Simulation summary

ordered Ga0.75Al0.25P0.25Sb0.75 [Cm], biaxial ε_∥ = +2%, (010) plane / PBEsol (remark: without LO-TO splitting) / top optical phonon: 362 cm⁻¹
Bi2BrO4Sc [P4/mmm] / r²SCAN / mean electron mass: 0.26 electron masses
quaternary Heusler CoMnNiSn [F-43m] / LDA / density of states within about 0.2 eV of the Fermi level: 0.919 states/eV per atom / mean Fermi velocity: 3.083 10⁵ m/s / spin polarisation near the Fermi level: -42.16 % / largest spin moment on one atom: 3.136 μB
ordered Sn0.25Si0.75 [P-4m2], under an applied pressure of 2 GPa / r²SCAN / lowest optical phonon at the zone centre (negative if imaginary): 102.7 cm⁻¹
Cd7S6Se [R3m] / PET-OMAD-S+D3(BJ) (machine-learned potential) / volume: 24 Å³ per atom
ordered In1.5Ga0.5Te5 [Cm] / revPBE0 (remark: doubtful: it includes the strain energy of another functional's geometry) / energy of mixing from In2Te5 and Ga2Te5 in the Cc structure: 5.570 meV/atom
Ca2SSe2Sr [Immm] / r²SCAN (remark: without LO-TO splitting) / top optical phonon: 225 cm⁻¹
CdNiPbRu [F-43m] / SevenNet-0 (machine-learned potential) / bulk modulus: 127 GPa